Simulation summary

Formula & System & Theory & Remark & Log10 of the reverse rate constant in s⁻¹ (400 °C) & Log10 of the reaction probability per collision (400 °C) \\
\hline
bare C54-TiSi2(001) & reaction MoCl5 → MoCl4* + Cl* at a full inhibitor layer of butanal (bound by butanal → C4H7O* + H*; 3.8 per nm²), less one molecule per cell,, 1.57 nm² cell, gas at 10 Pa & transition-state theory on rev-vdW-DF2//r2SCAN+rVV10 & not checked against measurements; an unconfirmed saddle; other bonds change too; the inhibitors move aside, over an unknown barrier; the slab has a lower form; with estimated vibrations & 7.1 & 0.0 \\